DFT results

Q: What does rev-vdW-DF2 give for Ga₅In₃Se₅S₃ (space group P3m1) (1 GPa)?
A: The CBM effective mass is 0.10 mₑ.

Q: What does DFT-PBEsol give for Mg₇CdS₆Se₂ (space group P3m1)?
A: The CBM effective mass is 0.26 mₑ.

Q: What does hybrid DFT (HSE06) give for SiGe (space group I-4) (remark: doubtful)?
A: The CBM effective mass is 0.25 mₑ.

Task: estimate the DFT (r2SCAN) result for CdI2-type silicon disulfide (8 GPa).
Answer: CBM effective mass 0.33 mₑ

Q: What does HSE06+D3(BJ) give for TaI₃Br (space group C2/m)?
A: The CBM effective mass is 1.16 mₑ.

Task: estimate the vdW-DF2 result for TiHfLi₄Na₄O₈ (space group P1̄) (remark: doubtful).
Answer: CBM effective mass 2.37 mₑ

Task: estimate the DFT-PBEsol result for InKP₂S₇ (space group C2) (2 GPa).
Answer: CBM effective mass 1.02 mₑ

Task: estimate the rVV10 result for fcc argon (space group Fm3̄m) (3 GPa).
Answer: CBM effective mass 0.47 mₑ
In experiments on Ar (solid, Fm-3m) at ambient pressure, the electron mass is 0.45 m_e (from Wannier series of CH3I impurity, impurity exciton spectra).

Task: estimate the SCAN result for calcium orthogermanate (space group Ama2) (constrained to the Sr₂GeO₄ lattice).
Answer: CBM effective mass 0.41 mₑ

Task: estimate the hybrid DFT (HSE06) result for KCsPH₅ (space group Cm) (remark: doubtful).
Answer: CBM effective mass 0.86 mₑ

Q: What does hybrid DFT (HSE06) give for iron disilicide (space group Cmce) (biaxially strained by -3% in the (010) plane) (remark: doubtful: two programs disagree under PBEsol)?
A: The CBM effective mass is 1.99 mₑ.

Task: estimate the DFT (r2SCAN) result for CoMg₄STe₄ (space group I4̄) (remark: doubtful).
Answer: CBM effective mass 2.45 mₑ